Simulation summary

With r2SCAN+D4, we obtain for Lu2SiBr2 (P-3m1) a B0 of 26 GPa. With r2SCAN+U, we obtain for Tm₂Cr₂O₇ (Cm, #8) a ΔEf of -2.95 eV per atom. Calculations on MoMn (Fd3̄m, #227) with DFT-r2SCAN yield a B0 of 136 GPa. With DFT-r2SCAN, we obtain for Ir₄B (P2₁/m, #11) a ΔEf of -0.11 eV per atom. Calculations on Fe3Co3C (Pbcm) with DFT-r2SCAN yield a net magnetization of 1.73 μB per atom. With r2SCAN+rVV10, we obtain for InRhO₂(OH)₂ (Pm, #6) a ΔEf of -1.31 eV per atom. Calculations on Ge3Se4 (Pm) with r2SCAN+rVV10 yield a ΔEf of -0.17 eV per atom. With DFT-PBEsol, we obtain for In3AlBi4 (P-43m) a net magnetization of 0.00 μB per atom.